Calculated properties

Meep, on r2SCAN with the gap of HSE06 run on NdCd3P3 (P63/mmc) finished: 193 nm extinction ratio as a wire-grid polarizer = 17.7 dB, wire-grid polarizer transmittance at 193 nm = 32 %
Meep, on r2SCAN with the gap of HSE06 run on CaAgI3 (C2/m) finished: 193 nm extinction ratio as a wire-grid polarizer = 39.2 dB, wire-grid polarizer transmittance at 193 nm = 29 %